We ran PBEsol ΔSCF on r2SCAN+rVV10 geometries on a surface Al atom (bonded to 3 N, and to Cl of the adsorbate; 0.1 Å below the adsorbate-free surface's top heavy atom) beside intact adsorbed Cl2 on bare AlN(10-10) (coverage 1.08 per nm²) (remark: its lab check passed, but had no case like this; at best metastable, as a reacted form is lower) and found that its EB(Al 2p3/2) − EB(substrate Al 2p3/2) is 0.78 eV.